Calculated properties

rubidium hexafluororuthenate(V) [R3̄m]
functional: DFT (PBEsol)
maximum local spin moment: 1.723 Bohr magnetons

Pd₅Ag₂Te [I4mm], neutral missing Ag atom (v_{Ag}), 32-atom supercell, referenced to the pure elements
functional: r2SCAN meta-GGA
energy of formation: 0.89 eV

Cu2HfSSe2 [C2/m]
functional: HISS
calculated minimum vertical band gap: 1.965 eV

MnPt₂Zn₈ [Immm], (010)-oriented surface, 10.5 Å thick film
functional: HISS
remark: not the ground state; doubtful: it includes the strain energy of another functional's geometry
specific surface energy: 0.82 J/m²

MnCo4Ge6 [I-42m], Sn substituting for Ge (4-fold site), 1 in 18
functional: optB86b-vdW
average DOS within approximately ±0.4 eV of the Fermi level: 0.438 states/eV per atom
spin polarization near E_F: -19.62 %
M_tot per cell: 14.01 Bohr magnetons
maximum local spin moment: 3.898 Bohr magnetons

PdAl₂ [Fm3̄m], Sb incorporated on the Al sublattice (Sb_{Al}), 1 out of 32
functional: DFT (PBEsol)
remark: doubtful
average DOS within approximately ±0.4 eV of the Fermi level: 0.336 states/eV per atom

HfZrTaTiO₈ [P2]
functional: r2SCAN meta-GGA
heat of formation: -3.48 eV atom⁻¹

BaMo3Te3, (0001) film, about 11 Å thick
functional: r2SCAN meta-GGA
electron work function: 3.25 eV

AgOF [C2/m], (010) surface, 7.2 Å film
functional: DFT (PBEsol)
remark: doubtful: the cell's symmetry or starting geometry may have kept it from a lower structure
average DOS within approximately ±0.2 eV of the Fermi level: 0.742 states/eV per atom

La₂AgCu₃ [Fmmm], Au incorporated on the Ag sublattice (Au_{Ag}), 1 out of 6
functional: r2SCAN+rVV10
remark: doubtful: it includes the strain energy of another functional's geometry
energy of substitution: -1.18 eV

ordered HfSe₁.₅Te₀.₅ [P2/m], neutral interstitial Li atom (Liᵢ), 24-atom supercell, referenced to the pure elements
functional: r2SCAN+D3(BJ)
energy of formation: -1.57 eV

orthorhombic perovskite lanthanum yttrium oxide
functional: MACE-MPA-0 (machine-learned potential)
average volume per atom: 15.5 Å^3/atom